* rhombohedral As3Ga8P5 (R3m), neutral P vacancy (V_P) (site 4 of 5), 48-site supercell, all Δμ = 0 relative to the elemental phases: DFT-PBEsol formation energy E_f 3.40 eV
* monoclinic Ca7Mg2N6 (C2/m): DFT-HSE06 computed largest energy gap near the Fermi level 2.124 eV, computed E_gap (HOMO-LUMO) 2.124 eV
* (010)-oriented monoclinic Cu7Ni3 surface (C2/m), 7.1 Å thin film: DFT-r2SCAN average DOS within approximately ±0.2 eV of the Fermi level 0.714 states/eV per atom
* monoclinic CdO2Sn (Pm), neutral O vacancy (V_O) (site 2 of 6), 24-site supercell, all Δμ = 0 relative to the elemental phases: DFT-r2SCAN (remark: doubtful: it includes the strain energy of another functional's geometry) formation energy E_f 3.40 eV
* monoclinic Bi2MnSr (C2), neutral Mn vacancy (V_Mn) (site 1 of 2), 32-atom supercell: PBEsol+DMFT largest persistent d-electron local moment in the paramagnet 4.648 μB, largest unscreened (instantaneous) d-shell local moment 4.690 μB
* hexagonal Cu2Hf (P6/mmm): DFT-HSE06 average DOS within approximately ±0.4 eV of the Fermi level 0.395 states/eV per atom
* MgIrGe (P-62m), (10-10) surface, 5.7 Å film: DFT-r2SCAN mean distance to the closest neighbouring atom 2.524 angstrom, film thickness (nucleus to nucleus) 4.715 angstrom, minimum atomic pair distance r_min 2.420 angstrom
* monoclinic InNbO4 (C2/m), Cd replacing In (Cd_In), 1 out of 6: DFT-r2SCAN substitution energy E_sub 3.42 eV
* trigonal Al2Ge2O8Sr (P-3), S replacing O (S_O) (2-fold site), 1 out of 24: DFT-r2SCAN substitution energy E_sub 3.83 eV
* Ga4S2SeTe, neutral Ga vacancy (V_Ga) (next to 1 Ga, 2 S and 1 Se) in a sheet, 32-site supercell, all Δμ = 0 relative to the elemental phases: MACE-MPA-0+D3(BJ) (machine-learned potential) formation energy E_f 2.13 eV
* (10-11)-oriented rhombohedral Al4Pt2Rh surface (R-3m), 10.8 Å thin film: DFT-r2SCAN computed bandgap energy 0.00 eV
* WAg (Cmme), (110) surface, 10.3 Å film: r²SCAN+D3(BJ)-ATM (remark: doubtful: it includes the strain energy of another functional's geometry) surface energy σ 2.25 J m-2